Calculated properties

Compound  Space group  System  Method  Remark  Result
alpha-quartz GeO$_{2}$  -  (Al$_{Ge}$ + Si$_{Ge}$) complex, charge -1, C1 symmetry, local vibrational mode: the 2nd highest of 11, mostly of atoms other than the defect's Si and Al  r²SCAN  its lab check passed, but had no case like this; may lie within the host's longitudinal optical band  ²⁸Si→³⁰Si isotope shift of the harmonic frequency for the defect's Si atom -1.7 cm⁻¹
o-HfO$_{2}$  Pca2$_{1}$  (Si$_{Hf}$ + O$_{i}$) complex, charge -2, at a 3-fold site of O, C1 symmetry, local vibrational mode: the 3rd highest of 3 found about its light atoms  r²SCAN  its lab check passed, but had no case like this; may lie within the host's longitudinal optical band  ²⁸Si→³⁰Si isotope shift of the harmonic frequency for the defect's Si atom -5.9 cm⁻¹; harmonic ¹⁶O → ¹⁸O isotope shift for the defect O atom -3.6 cm⁻¹
2H-WSe$_{2}$  P6$_{3}$/mmc  (Nb$_{W}$ + O$_{Se}$) complex, 2H polytype, at the measured lattice, charge -1, Cs symmetry, local vibrational mode: the 3rd highest of 5  r²SCAN  -  harmonic ¹⁶O → ¹⁸O isotope shift for the defect O atom -25.0 cm⁻¹
cubic Y2O3  Ia-3  Al on Y's site next to Al on Y's site, charge 0, C1 symmetry, local vibrational mode: the 2nd highest of 3, mainly a stretch of O-Al  r²SCAN  its lab check passed, but had no case like this; the structure may be metastable in r2SCAN; may lie within the host's longitudinal optical band  change in harmonic vibrational frequency on ¹⁸O labelling of one ¹⁶O lying 1.83 Å from the Al of the defect -15.9 cm⁻¹
ZnO  -  (F$_{O}$ + N$_{O}$) complex, charge +1, Cs symmetry, local vibrational mode: the only one  r²SCAN  its lab check passed, but had no case like this  harmonic ¹⁴N → ¹⁵N isotope shift for the defect N atom -18.4 cm⁻¹
zinc-blende SiGe  F-43m  B on Ge's site next to a vacancy of Si, an ordered alloy, charge -1, C3v symmetry, local vibrational mode: the highest of 3, 2-fold degenerate  r²SCAN  the ground state's spin is unsure; a nearby empty level may soften the modes too much; another spin is lower in r2SCAN  ¹¹B→¹⁰B isotope shift of the harmonic frequency for the defect's B atom 26.6 cm⁻¹
GaAs  -  point defect C$_{i}$, charge +1, C2v symmetry, local vibrational mode: the 2nd highest of 2  r²SCAN  -  change in harmonic wavenumber when the defect's carbon-12 atom is replaced by carbon-13 -26.9 cm⁻¹
InP  -  (C$_{P}$ + O$_{P}$) complex, charge 0, Cs symmetry, local vibrational mode: the 5th highest of 6  r²SCAN  the structure may be metastable in r2SCAN  harmonic ¹⁶O → ¹⁸O isotope shift for the defect O atom -19.6 cm⁻¹
HfSiO4  I41/amd  F on O's site next to Ti on Hf's site, charge 0, Cs symmetry, local vibrational mode: the only one, mainly a stretch of Si-F, in a phonon gap  r²SCAN  its lab check passed, but had no case like this  Δω$_{harm}$ (²⁸Si→³⁰Si, one Si at 1.65 Å from defect F) -9.0 cm⁻¹
wurtzite GaN  P63mc  B on Ga's site next to B on Ga's site, charge +1, C1 symmetry, local vibrational mode: the 12th highest of 13 found about its light atoms, in a phonon gap  r²SCAN  its lab check passed, but had no case like this; further local modes may be missing  harmonic isotope shift for ¹¹B → ¹⁰B at both B atoms of the defect 3.7 cm⁻¹
ZnSe  -  (v$_{Se}$ + H$_{i}$) complex, charge -1, C2v symmetry, local vibrational mode: the 3rd highest of 3, a bend or wag of H across its bonds to Zn and Zn  r²SCAN  the cell may be too small  deuterium isotopic shift Δν in the harmonic approximation (D substituted for the defect H) -167.4 cm⁻¹; harmonic frequency ratio r = ω(H)/ω(D) for deuterium substitution of the defect's hydrogen 1.404
CuAu-type GaInAs$_{2}$  -  (Si$_{In}$ + Zn$_{Ga}$) complex, In and Ga in alternate (001) planes (the real alloy is mostly random), charge 0, C1 symmetry, local vibrational mode: the 3rd highest of 3  r²SCAN  -  ²⁸Si→³⁰Si isotope shift of the harmonic frequency for the defect's Si atom -9.6 cm⁻¹